HCl-induced splitting of GaCl2(H2O)-AsH2 (GaAs model cluster) at its Ga–As bond under aqueous conditions, with 3 extra waters treated explicitly, 1 mol L⁻¹ preassembled etchant, metal first coordinates the incoming group by ωB97M-V/SMD//B3LYP-D4 (remark: this method missed its lab check; includes the metal's uptake of water; the metal may hold too few waters) → ΔG of the reactant complex vs. separated reactants (25 °C) 6.2 kJ mol⁻¹, Gibbs free energy change at 25 °C from the separated reactants to transition state 1 (Ga-Cl bond-forming step) 42.4 kJ mol⁻¹, free energy of intermediate 1 (bond not yet cleaved, new ligand other than water bound to the metal) at 25 °C with respect to the separated reactants -16.3 kJ mol⁻¹, ΔG of TS2 vs. separated reactants (H transfer, 25 °C) 32.9 kJ mol⁻¹, ΔG(separated reactants → Int2) at 25 °C, with the bond still intact and a new ligand other than water on the metal -1.3 kJ mol⁻¹, G(product complex) − G(separated reactants) at 25 °C -25.5 kJ mol⁻¹
diamond-cubic Ge (Fd-3m), O on Ge's site, charge -2, O relaxed off the site, like an interstitial beside a vacancy, no free-carrier scattering by HSE06 (partly with r²SCAN force constants) + T-matrix and Boltzmann transport (remark: the same calculation in r2SCAN missed its lab check on dopants that give free carriers; rough, as its electronic state depends on the k-points; rough, as an atom is too loosely held to be harmonic; rough, as it relaxed to another structure than r2SCAN's; that move may be an artifact of one k-point) → κL at 300 K with 1 × 10¹⁷ defects/cm³ 66.2 W/(m K), lattice thermal conductivity at 300 K for a defect concentration of 1 × 10¹⁸ cm⁻³ 63.7 W/(m K), phonon thermal conductivity at 300 K and a defect density of 1 × 10¹⁹ cm⁻³ 51.1 W/(m K), lattice contribution to the thermal conductivity at 300 K with 1 × 10²⁰ defects per cm³ 25.3 W/(m K)
a 2-atom Au cluster on bare cubic TaN(100), distorted, lowest flat-lying form by GGA-PBEsol (remark: a soft, vacancy-free slab, unlike the real crystal) → d_min(Au-Au) in the cluster 2.79 Å, d_min to surface Ta 2.82 Å, net atomic charge summed over the cluster, Bader method -0.99 e, sum of the Hirshfeld spin moments of the cluster atoms 0.0 μ_B, adhesion energy relative to the free cluster frozen in its supported geometry (positive = bound) 4.24 eV
polar Pca2₁ phase of Hf0.5Zr0.5O2 with 12.5 cat.% Yb and compensating vacancies on 3.12% of O sites, stress-free, one SQS (Hf14Zr14Yb4O62), homogeneous switching, polar layers become spacers and spacers become polar by r²SCAN (remark: not checked against measurements) → polarization reversal barrier 38.6 meV per formula unit, reaction energy of polarization switching, E_final − E_initial, without dopant rearrangement 35.8 meV per formula unit, ½ΔP on switching, c-axis component 39.9 μC cm⁻²
wurtzite AlN with 33.3% Sc on the cation sublattice, film orientation (0001), -3% biaxial strain, Al32Sc16N48 simulation cell, one quasi-random structure by r²SCAN+rVV10 (remark: not checked against measurements) → unit-cell dimension a 3.164 Å, c-axis lattice constant 5.167 Å
an interstitial O2 molecule in amorphous In-Zn oxide (In:Zn = 5:1), at a site beside a void where it rests at charge 0 as a triplet O2 molecule, with O bonded to In at 2.37 Å, In at 2.44 Å, and O bonded to no metal by r²SCAN (remark: a learned potential made the glass; not checked against measurements, and a related check on crystals missed; one site in one model; in a larger cell the conduction band may take its electrons) → E_CBM - E(2-/0) -0.08 eV
SiH2OC(CH3)(CHC(CH3)(O))* → SiH2* + acac* on Ir(211), acac: acetylacetonate by rev-vdW-DF2 (remark: not checked against measurements; a pose with a barely broken bond is lower) → ΔrE for separately adsorbed species -0.15 eV
layered hexagonal Al0.67Sc0.33N (layers constrained to be planar) co-doped with 8.33% Ca on the cation sublattice and 8.33% O on the anion sublattice, unstressed, disorder represented by a single Al28Sc16Ca4N44O4 quasirandom cell by r²SCAN+rVV10 → cell volume divided by the number of cation sites 22.81 Å^3, axial ratio c/a 1.258
freestanding HfO2 membrane with (010) faces and 6 cation layers, derived from the polar oIII polymorph (Pca2_1), polarization along c, H2O adsorbed on both sides, 3 per side per 26 Å² surface cell by r²SCAN+rVV10 (remark: not checked against measurements; some molecules are loosely bound and turn easily; sensitive to the arrangement of H) → avg. O bond length (O CN = 4, lower-E_vac side) 2.16 Å, mean net Bader charge of O with 4 nearest-neighbor cations at the face with the lower E_vac -1.33 e, average bond length d of OH with 1 cation neighbor on the lower-vacuum-level side 2.02 Å, atoms-in-molecules (AIM) charge averaged over OH species bonded to 1 cation on the face with the lower-lying vacuum level -0.66 e, average bond length d of OH with 2 cation neighbors on the lower-vacuum-level side 2.14 Å, average partial charge (Bader) on OH attached to 2 cations on the face where the vacuum level is lower -0.68 e
pristine m-ZrO2(-111), ordered monolayer of the phosphonic acid C18H39O3P (R-PO(OH)2 → RPO3H* + H*, R = octadecyl, H* on a surface anion), molecules packed at 4.51 per nm², 2 to a cell by optB88-vdW on rev-vdW-DF2 geometries (remark: this kind of calculation missed its lab check; such changes were mostly too negative; a proton has passed between the heads, so the equation gives their average form) → coating-induced work function change Δφ from the vacuum level shift under flat-band conditions -1.04 eV
the gas-phase reaction SiMe3(vinyl) → SiMe3 + vinyl by r²SCAN-D4//PBE0-D3(BJ) (remark: not checked against measurements) → bond dissociation energy at 298 K (as an enthalpy) 386.4 kJ mol⁻¹
fluorinated rutile GeO2(110), with 5.6 terminal F and 5.6 bridging F per nm², etch step *GeF2 + HCl(g) → *GeF2-Cl + H (on 1 O) (HCl splitting its H-Cl bond), at a site with one Ge that starts bonded to O at 1.84, O at 1.84, O at 1.86, O at 1.86, F at 1.92 and F at 1.92 Å, 1.07 nm² cell by HSE06-D3(BJ)//r²SCAN+rVV10 (remark: not checked against measurements; sensitive to the slab's thickness) → E_ads of the reactant (negative if bound) -0.27 eV
gas-phase dissociative electron attachment e⁻ + nOctSH → CH3CH2CH2CH2CH2CH2CH2CH2⁻ + SH, parent molecule: 1-octanethiol by PBE0-D3(BJ)//ωB97X-D3(BJ) (remark: not checked against measurements) → thermochemical threshold Eth(0 K) 3.22 eV
hydroxylated α-cristobalite SiO2(101) with 4.9 single silanols per nm², reaction O-Hf(NEtMe)3* + O3 → O-Hf(NEtMe)2(NMeCHMe-OOOH)* (oxidant's insertion; following O-H* + Hf(NEtMe)4 → O-Hf(NEtMe)3* + HNEtMe; the grafted Hf is bonded to one O and one OH of the surface), cell cross-section 1.63 nm² parallel to the surface by HSE06-D3(BJ)//r²SCAN+rVV10 (remark: not checked against measurements; an electron probably moves on adsorption; its electronic state is in doubt; the surface has already gained unpaired spins) → reactant adsorption energy (negative if bound) -1.32 eV
substitutional Mg at a site 2.2 Å below the Ta(110) surface by r²SCAN+rVV10 on rescaled rev-vdW-DF2 geometries (remark: the same calculation in rev-vdW-DF2 missed its lab check on pure metals; run without spin, though it may be magnetic) → substitutional formation energy E_form (Mg supplied by solid magnesium, Ta removed to solid tantalum) 1.38 eV, solute segregation energy (zero at the corresponding site 4.6 Å deep, negative where this site is more stable) 0.29 eV
amorphous In-Ga-Zn oxide (In:Ga:Zn = 1:3:6), O atom (of a hydroxyl; neighbours Ga at 1.86 Å (which has 4 O), Zn at 1.91 Å (4 O); H at 1.005 Å; 1.0 Å from the defect) at interstitial H (charge +1; as a hydroxyl; nearest metals Zn at 2.4 Å, Ga at 2.5 Å, Zn at 2.6 Å, Zn at 2.8 Å and Zn at 2.9 Å) by r²SCAN (remark: such values missed their lab check; a learned potential made the glass) → ¹⁷O QCC (C_Q) 5.83 MHz, asymmetry ηQ of the quadrupole coupling tensor 0.71
unimolecular decomposition of HCNH(g) to HNC(g) and H(g), parent molecule: iminomethyl radical by r²SCAN-D4//ωB97X-D3(BJ) (remark: not checked against measurements) → bond strength (BDE, 0 K) 1.63 eV
Si-H scission by F⁻(aq) (SiGe model cluster: Si(GeH3)2(OH)-H), 1 M etchant, 3 more waters treated explicitly, associative channel by ωB97M-V/SMD//B3LYP-D4 (remark: this method missed its lab check; in ωB97M-V/SMD it lies below a neighboring minimum, so is no barrier from that side) → G_rel of the 3rd TS (2 H transfers, T = 25 °C, separated reactants as reference) 83.6 kJ mol⁻¹
otherwise H-terminated Si(001)-2×1, band of the antisymmetric deformation of SiH3 bonded to Ge (2 modes per cell) at the reacting site after the step SiH3Cl(g) → SiH3* + Cl* (at neighbouring atoms of two dimers in one row (bare Ge and bare Ge)), cell covering 2.4 square nanometres by r²SCAN+rVV10 (remark: the product may have lower forms) → harmonic wave number of the lowest-energy mode in the band 929 cm⁻¹, upper end of the band's harmonic frequency range 942 cm⁻¹
Ru(dmbd)(CO)3 adsorbed on Ru(0001) precovered with 7.5 H per nm², 1.59 nm² cell, dmbd: 2,3-dimethylbutadiene by optB88-vdW//rev-vdW-DF2 (remark: the same calculation in rev-vdW-DF2 missed its lab check on clean surfaces; a ligand is bound by another atom than usual) → energy of adsorption (negative = exothermic) -3.38 eV
gas-phase dissociative ionization e⁻ + Si(nPr)Cl → SiCl + nPr⁺ (rearranged) + 2 e⁻ by PBE0-D3(BJ)//ωB97X-D3(BJ) (remark: not checked against measurements) → thermochemical threshold Eth(0 K) 10.06 eV
zinc- and titanium-codoped wurtzite GaN, with 12.5% and 12.5% of cation sites occupied, respectively, unstressed, disorder represented by a single Ga36Zn6Ti6N48 quasirandom cell by GGA-PBEsol (remark: not checked against measurements) → kt² 2.4 %
beta-Ga2O3 (C2/m), H on O's site, threefold (two tetrahedral Ga neighbors) O site, charge +1 by HSE06 → H-Ga bond length (2 nearest Ga atoms) 1.74 Å, spring constant along the H–Ga axis for each of the 2 nearest Ga atoms 2.5 eV/Å², H–Ga distance (3rd nearest Ga atom) 2.49 Å, H–Ga bond-stretching force constant k (3rd closest Ga atom) -0.8 eV/Å²
BaNi2P4 (Immm, orthorhombic), structure optimized with r2SCAN, axes chosen so that c > b > a by r²SCAN+SOC + Boltzmann transport with a constant mean free path (remark: not checked against measurements) → transverse ordinary magnetoresistance Δρ/ρ0 (three-axis mean, B × mean free path = 100 T·nm) 1.3 %, transverse ordinary magnetoresistance Δρ/ρ0 (three-axis mean, B × mean free path = 1000 T·nm) 47 %, longitudinal orbital MR ratio [ρ(B) − ρ(0)]/ρ(0) at Bℓ = 100 T nm, three-axis mean 0.27 %, longitudinal orbital MR ratio [ρ(B) − ρ(0)]/ρ(0) at Bℓ = 1000 T nm, three-axis mean 7.3 %
gas-phase dissociative ionization e⁻ + AlMe2F → AlMeF + CH3⁺ + 2 e⁻ by CCSD(T)//ωB97X-D3(BJ) (remark: not checked against measurements) → thermochemical threshold Eth(0 K) 13.37 eV
InGaZnO4 quenched into the amorphous state at 3 K ps⁻¹, Zn atom (bonded to 4 O; to 5 O without the defect; 2.67 Å from the defect) at an O vacancy (charge 0; the missing O was bonded to 1 In, 1 Ga and 2 Zn; nearest metals In at 1.5 Å, Ga at 1.8 Å, Zn at 2.2 Å, Zn at 2.7 Å and Ga at 3.5 Å) by HSE06 on r²SCAN geometries (remark: such values missed their lab check; a learned potential made the glass; includes a lasting rearrangement of the glass) → C_Q(⁶⁷Zn) 32.8 MHz
SiFN(CH3)2* → N(CH3)2* + SiF* on hex. MoSi2(10-11) (Si-term.) by r²SCAN+rVV10//rev-vdW-DF2 (remark: not checked against measurements) → ΔrE for separately adsorbed species 0.05 eV
reaction of the H2PO4⁻ anion with WO2(OH)–OWO2OH (model compound for WO3) that cleaves the W–O linkage in water, 3 extra explicit H2O, [etchant] = 1 M, incoming ligand coordinates to the metal first by ωB97M-V/SMD//B3LYP-D4 (remark: this method missed its lab check; the metal has fewer neighbors than in many solids, so may react far more easily than its film; the metal may hold too few waters; ωB97M-V's barriers on metals are below measured ones; forms with a further bridge, which can be much lower, were left out) → gas-phase electronic contribution to the activation free energy at 25 °C 84.3 kJ mol⁻¹, ΔΔG‡_solv (continuum model, 25 °C) -35.6 kJ mol⁻¹, zero-point component ΔE_ZPE of the Gibbs activation energy at 25 °C -4.2 kJ mol⁻¹, thermal contribution to the activation enthalpy (excluding zero-point energy) at 25 °C 0.5 kJ mol⁻¹, ΔG‡ − ΔH‡ at 25 °C (entropic term, −TΔS‡) -2.7 kJ mol⁻¹
clean TiN(100) slab, C atom (bonded to 3 H and C; one of 2 alike) of intact adsorbed 3-hexyne, adsorbate coverage of 0.86 per nm² by PBEsol ΔSCF on r²SCAN+rVV10 geometries (remark: its lab check passed, but had no case like this; a bond of the surface opens; the hole is probably overscreened in this small cell) → C 1s binding energy (referenced to the Fermi level, calibrated to one measured line) 285.59 eV
C + Cr system (two neutral atoms in free space), lowest state found, impact parameter b = 0, vs. Ecm by scalar-relativistic LDA (remark: not checked against measurements) → r_min at 1 eV 1.167 Å, r_min at 3 eV 1.125 Å, r_min at 10 eV 1.025 Å, r_min at 30 eV 0.882 Å, r_min at 100 eV 0.697 Å, r_min at 300 eV 0.520 Å
amorphous In-Ga-Zn oxide (In:Ga:Zn = 1:1:4), O vacancy (charge +1; the missing O was bonded to 1 Ga and 2 Zn; nearest metals Ga at 1.8 Å, Zn at 2.0 Å, Zn at 2.3 Å, Zn at 3.1 Å and Zn at 3.1 Å) by HSE06 on r²SCAN geometries (remark: not checked against measurements; a learned potential made the glass; this form is never the stable one in HSE06) → square root of the second central moment of the full EPR spectrum due to In, Ga and H hyperfine interactions 82.3 mT, overall ESR hyperfine broadening from In, Ga and H nuclei (standard deviation σ, single dominant nucleus excluded) 12.7 mT, fractional spin participation ratio in a supercell of approximately 160 atoms 0.037
TaCl5 on a (2×1)-O overlayer at threefold hollows on Mo(110), θ_O = 1/2 ML, intact molecule, surface coverage 0.89 nm^-2 by r²SCAN+rVV10 (remark: not checked against measurements; at best metastable, as a reacted form is lower in r2SCAN+rVV10) → adsorption energy, defined as E(adsorbate/surface) − E(surface) − E(free adsorbate) -2.13 eV